DFT results

At the r2SCAN+rVV10 level, monoclinic Cs3GaSe3 in P2_1/c, #14 shows a particle elongation (Gibbs–Wulff construction) of 1.122, a Wulff shape flatness of 1.2, a Wulff area fraction of the main facet family of 29 %, a Wulff-averaged surface energy of 0.27 J m-2, an energy of formation for a particle 5 nanometres in size of -1.229 eV atom⁻¹ and an equilibrium crystal shape (ECS) sphericity Ψ of 0.90.
At the r2SCAN+rVV10 level, Nb2Te2Se in C2/m shows a shear modulus of elasticity of 45 GPa and a Young's modulus (Y) of 111 GPa.